Calculated properties

r2SCAN+SOC predicts that the (001) surface of BaPd4B (space group Pnma) (17.9 Å film) (remark: doubtful: it includes the strain energy of another functional's geometry) has an E_surf of 0.99 J m⁻².

DFT-HSE06 gives the neutral Ba vacancy (V(Ba)) in tetragonal Ba₂Ir₃AgSn₄ (space group P-4m2, tetragonal) (30-atom host supercell) an electronic density of states near the Fermi level (within about 0.4 eV) of 0.547 states/eV per atom.

r2SCAN+rVV10 gives a (101) slab of tetragonal Ti₃FeIr₂ (space group P4/mmm, tetragonal) (8.4 Å thick) a WF of 3.82 eV.

DFT-HSE06 predicts that Bi on the Pb site (Bi(Pb)) (next to 5 S and 1 Se) in triclinic Pb₇SnS₆Se₂ (space group P-1, triclinic) (1 out of 14) (remark: doubtful: it includes the strain energy of another functional's geometry) has a substitution energy E_sub of 1.16 eV.

DFT-r2SCAN gives rhombohedral Ca₈Y₁₅PbO₃₂ (space group R-3m, rhombohedral) a calculated largest energy gap near the Fermi level of 2.698 eV and a calculated ε(lowest unoccupied) − ε(highest occupied) of 0.422 eV.

DFT-r2SCAN predicts that a (100) slab of tetragonal WAl (space group P4/nmm, tetragonal) (13.0 Å thick) has a mean distance to the closest neighbouring atom of 2.635 angstrom, a slab thickness between the outermost nuclei of 11.44 angstrom and a shortest interatomic distance of 2.504 angstrom.

HISS predicts that a sheet of HfSn2S3Se3 has a calculated largest energy gap near the Fermi level of 1.610 eV and a calculated ε(lowest unoccupied) − ε(highest occupied) of 1.610 eV.

HSE06+D3 gives an atomically thin sheet of monoclinic Sn₂S₃Se (space group C2/m, monoclinic) (2-layer-thick film) an electron affinity χ of 4.95 eV.

DFT-r2SCAN gives Ga on the Si site (Ga(Si)) (site 5 of 8) in trigonal Si₈Ge₅Sn₃ (space group P3m1, trigonal) (1 out of 24) a calculated ε(lowest unoccupied) − ε(highest occupied) of 0.000 eV.

r2SCAN+rVV10 gives Zn on the Ag site (Zn(Ag)) in trigonal BaCaAg₂As₂ (space group P-3m1, trigonal) (1 out of 8) a calculated ε(lowest unoccupied) − ε(highest occupied) of 0.000 eV.

BEEF-vdW predicts that MgNi2SbO6 (space group R3) has an electronic density of states near the Fermi level (within about 0.4 eV) of 0.231 states/eV per atom, a spin polarization near EF of 85.56 % and a highest spin moment of any atom of 1.255 μ_B.

DFT-r2SCAN gives Ga on the Fe site (Ga(Fe)) in orthorhombic FeAl₆ (space group Cmcm, orthorhombic) (1 out of 4) a substitution energy E_sub of 2.58 eV.

DFT-HSE06 gives Ag2Zn2AlGaSe6 (space group P1) a bulk elastic modulus of 57 GPa.

HSEsol+SOC gives the (100) surface of TiIn2 (space group Cmmm) (8.5 Å film) a WF of 4.34 eV.

DFT-PBEsol gives a (100) slab of orthorhombic tungsten digermanide (space group Pnma, orthorhombic) (12.7 Å thick) an E_surf of 2.05 J m⁻².

DFT-HSE06 gives a (10-10) slab of trigonal YSc₂S₃ (space group P-3m1, trigonal) (12.9 Å thick) a calculated VBM–CBM gap of 0.00 eV.

DFT (LDA) gives orthorhombic KNa₇O₄ (space group Imm2, orthorhombic) an electron effective mass of 0.29 m₀.

DFT-r2SCAN gives Pt substituting for Co in CoNi2Ga3 (space group P4/mmm) (1 in 4) an electronic density of states near the Fermi level (within about 0.4 eV) of 0.386 states/eV per atom, a spin polarization near EF of -9.19 %, a total spin magnetic moment of the cell of 3.976 μ_B and a highest spin moment of any atom of 1.254 μ_B.

DFT-PBEsol gives Ti4FeZn (space group P4/mmm) (remark: without LO-TO splitting) a highest Γ-point phonon frequency of 340 cm⁻¹.

DFT-r2SCAN predicts that the neutral Zr vacancy (V(Zr)) in tetragonal Zr₂Ir₂CoNiAl₂ (space group P-4m2, tetragonal) (32 atoms per supercell, pure elements as reference) (remark: doubtful) has a formation energy E_f of 3.38 eV.

mBEEF predicts that Sc on the Zr site (Sc(Zr)) in tetragonal ZrPt₅Sb (space group P4/mmm, tetragonal) (1 out of 4) (remark: doubtful: it includes the strain energy of another functional's geometry) has a substitution energy E_sub of -0.28 eV.

r2SCAN+rVV10 gives Si on the As site (Si(As)) in trigonal CaMn₂As₂ (space group P-3m1, trigonal) (1 out of 12) a calculated ε(lowest unoccupied) − ε(highest occupied) of 0.000 eV.

DFT-r2SCAN gives Cd on the vanadium site (Cd(V)) in tetragonal V₂SiO₅ (space group I4₁/amd, tetragonal) (1 out of 8) a unit cell dimension a of 5.390 angstrom, a unit cell dimension c of 12.46 angstrom, an average nearest-neighbor distance at the 6-coordinate dopant site of 2.250 angstrom and a per-atom volume change ΔV/V0 of 1.321 %.

r2SCAN+rVV10 gives the neutral Li vacancy (Vac(Li)) in tetragonal LiVN₂ (space group I-42d, tetragonal) (40-atom host supercell) a calculated largest energy gap near the Fermi level of 1.506 eV and a calculated ε(lowest unoccupied) − ε(highest occupied) of 0.000 eV.